With r²SCAN+rVV10, we obtain for the band of the bend of OH bonded to Hf and Si (mixed with the bend of OH bonded to Si; motion of the slab's own bonds; the higher in wavenumber of 2 such; 2 modes per cell) at the reacting site before the step Hf-O-H* + ZrCl4 → Hf-O-ZrCl3* + HCl (earlier: HfCl4 binds at O-H and loses Cl as HCl, then H2O replaces the grafted group's Cl with OH, releasing HCl (three times)) on SiO2(101) (α-cristobalite, 4.9 single silanols/nm²) (1.6 nm² cell) a contrib. of named motion to band of 40 %.